Calculated properties

## bare Ru(0001), bis(cyclopentadienyl)cobalt adsorbed on a full inhibitor layer of butanethiol (bound by BuSH → C4H9S* + ½ H2; 5.7 per nm²), 1.57 nm² cell, gas at 10 Pa
transition-state theory on optB88-vdW//r²SCAN+rVV10 results
remark: not checked against measurements; with estimated vibrations
log10 of the equilibrium fractional coverage by the intact molecule, ignoring reactions (250 °C): -6.1

## bare TiN(100) slab, tricarbonyl(trimethylenemethane)ruthenium adsorbed on a full inhibitor layer of methanesulfonic acid (bound by MeSO3H → CH3SO3* + ½ H2; 5.6 per nm²), less one molecule per cell,, slab cell with a surface area of 1.78 nm²
transition-state theory on r²SCAN+rVV10 results
remark: not checked against measurements; its electronic state is in doubt; with estimated vibrations
Arrhenius activation energy of molecular desorption (250 °C): 0.71 eV
log10 of the prefactor of molecular desorption in s⁻¹ (250 °C): 17.6
log10 of the rate constant of molecular desorption in s⁻¹ (150 °C): 9.1
log10 of the rate constant of molecular desorption in s⁻¹ (250 °C): 10.7
log10 of the rate constant of molecular desorption in s⁻¹ (350 °C): 11.8